t-hafnium dioxide (-1.6% uniaxial strain along [110]) was studied in HSE06, where its electron band mass equals 0.84 m_e.
the silver phosphide Ag3P11 (Cm, No. 8) (-4.5% biaxial strain in the (001) plane) was studied in mTASK, where its electron band mass equals 0.47 m_e.
C14H8Hg2I4S6 (P-1) (+1.5% biaxial strain in the (001) plane) was studied in r2SCAN+D3(BJ) (remark: doubtful), where its electron band mass equals 2.32 m_e.
the calcium lithium phosphide CaLi4P2 (R-3m, No. 166) was studied in PBEsol, where its electron band mass equals 0.42 m_e.
Within r2SCAN-L, RbB3S5 (P1) is found to have an electron band mass of 1.23 m_e.
the magnesium lanthanum zinc arsenide Mg2LaZnAs3 (P6_3/mmc, No. 194) was studied in PBEsol, where its electron band mass equals 0.42 m_e.
scandium tantalate (P2_1, No. 4) (+3% shear strain between [100] and [010]) was studied in LDA, where its electron band mass equals 2.03 m_e.
Within AK13, the rubidium calcium tin telluride Rb2CaSnTe4 (I-42m, No. 121) is found to have an electron band mass of 0.62 m_e.
Within LDA, Al3InP3Sb (Pmm2, No. 25) (-1% uniaxial strain along [001]) (remark: doubtful) is found to have an electron band mass of 0.25 m_e.
the barium strontium hafnium oxide BaSrHf2O6 (Fm-3m, No. 225) was studied in r2SCAN+rVV10, where its electron band mass equals 0.48 m_e.
zinc(II) oxide (P3m1, No. 156) (+3.6% biaxial strain in the (0001) plane) was studied in LDA, where its electron band mass equals 0.12 m_e. Experimentally, unstrained ZnO (P63mc) has an electron mass of 0.26 m_e.
CsMg3CdP3 (Pmm2) (on the lattice of CsMg3CdAs3) was studied in r2SCAN (remark: doubtful), where its electron band mass equals 0.26 m_e.